Simulation summary

Within r²SCAN, the (211) surface of Os2TiAl (Fm-3m) is found to have a vacuum work function of 4.48 eV.
A (331)-oriented surface of LiNiAl2 (Fm-3m, #225) (without spin polarization) was studied in r²SCAN, where its vacuum work function equals 3.62 eV.
Within r2SCAN+rVV10, a (112)-oriented surface of HfTa2Sb (P42/mmc, #131) is found to have a vacuum work function of 3.75 eV.
Within r²SCAN, a (100)-oriented surface of Y2InSi2 (P4/mbm, #127) is found to have a vacuum work function of 3.89 eV.
A (100)-oriented surface of Ge3As4 (I-42m, #121) was studied in r²SCAN, where its vacuum work function equals 4.91 eV.
Within r²SCAN, the (100) surface of DyBi (Fm-3m) is found to have a vacuum work function of 3.98 eV.
A (11-24)-oriented surface of Pt5Te6 (P-31c, #163) was studied in r2SCAN+D4, where its vacuum work function equals 4.80 eV.
Within r²SCAN, a (011)-oriented surface of MoTc4Si3 (C2/m, #12) is found to have a vacuum work function of 4.73 eV.
A (112)-oriented surface of CoMn4N5 (I4/m, #87) was studied in r²SCAN, where its vacuum work function equals 4.54 eV.
A (111)-oriented surface of ScMoBC (Cmcm, #63) was studied in PBEsol, where its vacuum work function equals 4.03 eV.
A (001)-oriented surface of Mg5Hg2Ga (I4/mcm, #140) was studied in r²SCAN, where its vacuum work function equals 3.85 eV.
A (100)-oriented surface of Ba2Pd (I41/amd, #141) was studied in r²SCAN, where its vacuum work function equals 2.32 eV.
Within r²SCAN, a (201)-oriented surface of Ca5Sm2Rh (C2/m, #12) is found to have a vacuum work function of 2.78 eV.
Within r2SCAN+rVV10, a (411)-oriented surface of InTe3 (Im-3m, #229) is found to have a vacuum work function of 4.86 eV.
A (111)-oriented surface of YBeSi2 (Cmcm, #63) was studied in r2SCAN+rVV10, where its vacuum work function equals 4.18 eV.
Within r²SCAN, a (112)-oriented surface of Zr2Al5Si (C2/m, #12) is found to have a vacuum work function of 4.12 eV.